Simulation summary

Fe1 Nb1 Ti3 (C2/m)
functional: r²SCAN
mean atomic volume: 16.0 Å3/atom

La1 O6 Ta2 (C2/m)
functional: r²SCAN
mean atomic volume: 14.2 Å3/atom